Calculated properties

## TaAs [I41md], free-standing 0.44 nm diameter [100] nanowire, 3 atoms per repeat, as TaAs2
RPBE on rescaled r²SCAN geometries results
remark: this method missed its lab check on elements' work functions; the relaxation wasn't fully converged
work function: 4.24 eV

## an adlayer of atomic O on N-terminated ε-TaN(10-11), 1.12 nm² cell
rev-vdW-DF2 results
remark: the surface itself rearranges
eΦ at an adsorbate coverage of 7.1 per nm²: 5.10 eV
average net Bader charge on each adsorbate at 7.1 nm^-2: -1.14 e
eΦ at an adsorbate coverage of 10.7 per nm²: 5.67 eV
average net Bader charge on each adsorbate at 10.7 nm^-2: -1.08 e

## an adlayer of SiCl on Si/Ti-terminated C54-TiSi2(131) (axes a < b < c), 1.11 nm² cell
rev-vdW-DF2 results
eΦ at an adsorbate coverage of 9.0 per nm²: 5.49 eV
average net Bader charge on each adsorbate at 9.0 nm^-2: -0.17 e
eΦ at an adsorbate coverage of 10.0 per nm²: 5.49 eV
average net Bader charge on each adsorbate at 10.0 nm^-2: -0.15 e

## Mo [Im-3m], free-standing 0.16 nm thick (100) film, 1 atomic layer
r2SCAN meta-GGA results
remark: this method missed its lab check on elements' work functions; the relaxation wasn't fully converged; magnetic here, unlike the bulk, perhaps spuriously
work function: 4.28 eV

## Si-terminated CoSi2(111) with an adlayer of C atoms, surface cell area 1.12 nm²
rev-vdW-DF2 results
remark: the surface itself rearranges; lies above a mixture of thinner and denser layers in rev-vdW-DF2
eΦ at an adsorbate coverage of 3.6 per nm²: 4.85 eV
average net Bader charge on each adsorbate at 3.6 nm^-2: -1.82 e
eΦ at an adsorbate coverage of 5.4 per nm²: 4.61 eV
average net Bader charge on each adsorbate at 5.4 nm^-2: -1.85 e
eΦ at an adsorbate coverage of 8.1 per nm²: 4.56 eV
average net Bader charge on each adsorbate at 8.1 nm^-2: -1.88 e

## initially bare TiN(111), ending in Ti, after replacing 6.5 N per nm² by 3 Cl each, 0.93 nm² surface cell
r²SCAN+rVV10 results
remark: a rebuilt layer, which a real surface needn't reach; r2SCAN+rVV10's magnetism here may be an artefact; the slab may be too thin
work function: 4.93 eV
Δφ vs. the unmodified surface: 0.36 eV

## elemental ruthenium [P63/mmc, hexagonal], self-supporting film (orientation (10-10), thickness 0.7 nm), 6-atomic-layer film, two Ru-terminated surfaces, each with a first interlayer distance of 0.78 Å as cleaved, 8.7 H adatoms per nm² in an ordered array on the upper one
RPBE on rescaled r²SCAN geometries results
remark: this method missed its lab check on elements' work functions
average work function of the top and bottom surfaces: 4.98 eV

## Pt [Fm-3m], free-standing 0.58 nm diameter [111] nanowire, 12 atoms per repeat
RPBE on rescaled PBEsol geometries results
remark: this method missed its lab check on elements' work functions
work function: 5.15 eV

## initially bare NiAl(110), after adsorbing 17.3 Cl per nm², 0.92 nm² cell
rev-vdW-DF2//r²SCAN+rVV10 results
remark: a rebuilt layer, which a real surface needn't reach; r2SCAN+rVV10 missed its lab check on level shifts
work function: 6.45 eV
Δφ vs. the unmodified surface: 1.56 eV

## cobalt metal [Fm-3m, cubic], self-supporting film (orientation (111), thickness 1.2 nm), 6 monolayers
r²SCAN on rescaled PBEsol geometries results
remark: this method missed its lab check on elements' work functions
work function: 5.10 eV

## Cu(100) slab, initially bare, with H surface coverage of 1.0 atoms per square nanometre, 1.01 nm² surface cell
RPBE//r²SCAN+rVV10 results
remark: r2SCAN+rVV10 missed its lab check on level shifts
work function: 4.34 eV
Δφ vs. the unmodified surface: 0.00 eV

## pseudomorphic rhenium on molybdenum (110), 1-monolayer film
r²SCAN+rVV10 results
work function: 5.07 eV
shortest interfacial bond length to substrate Mo: 2.61 Å
QTAIM (Bader) charge per atom of the first layer: -0.28 e
top-layer spin magnetic moment per atom (Hirshfeld, absolute value): 0.00 Bohr magnetons
top-layer d-band center, εd − EF: -0.94 eV

## adsorbate layer of CH3O on Mo5Si3(110) with Si termination, surface cell area 1.01 nm²
rev-vdW-DF2 results
remark: the surface itself rearranges; at best metastable in rev-vdW-DF2; may be far too high, as forms that rebuild the surface were set aside
eΦ at an adsorbate coverage of 13.9 per nm²: 2.54 eV
average net Bader charge on each adsorbate at 13.9 nm^-2: -0.76 e

## layer of adsorbed CH3CH(CH3)O on Si-terminated TiSi(210) (lattice parameters b < c < a), surface cell area 0.97 nm²
rev-vdW-DF2 results
remark: the surface itself rearranges; at best metastable in rev-vdW-DF2; a forced packing, past saturation
eΦ at an adsorbate coverage of 7.2 per nm²: 2.88 eV
average net Bader charge on each adsorbate at 7.2 nm^-2: -0.68 e

## elemental tantalum [Im-3m, cubic], suspended 1.06 nm diameter [100]-oriented nanowire, 16 atoms per period
PBEsol on rescaled r²SCAN geometries results
remark: this method missed its lab check on elements' work functions; run without spin, though it may be magnetic
work function: 4.09 eV

## Rh [Fm-3m], free-standing 0.76 nm thick (100) film, 4 atomic layers, with 6.9 N atoms/nm² adsorbed in an ordered layer on the top face
PBEsol on rescaled r²SCAN geometries results
remark: this method missed its lab check on elements' work functions
average work function of the top and bottom surfaces: 5.32 eV